tetragonal MnPtCu2 (I4/mmm, tetragonal) by HSE06 hybrid DFT -> lowest zone-center optical phonon frequency (negative if imaginary) 134.2 1/cm